First-principles data

[DFT (r2SCAN)] Nb1 S8 Sn3, nanosheet (remark: doubtful: the cell and its end members may not have kept one structure): energy of mixing from SnS2 and NbS2 as such sheets = 60.93 meV/atom
[DFT (r2SCAN)] Nb3 S8 Sn1, nanosheet (remark: doubtful: the cell and its end members may not have kept one structure): energy of mixing from SnS2 and NbS2 as such sheets = 66.75 meV/atom